With r2SCAN, we obtain for a NbC(111) slab in No. 225 (step-cut slab, t = 15.5 Å, 2D cell parameters 6.34 Å, 6.34 Å and 60°, on one side, C at 2.34 Å inward of the atom nearest the vacuum) (remark: r2SCAN probably overstates the clean faces' magnetism; may depend on the slab's thickness) a net Bader charge of -1.79 e and a closest C-Nb contact of 2.119 Å.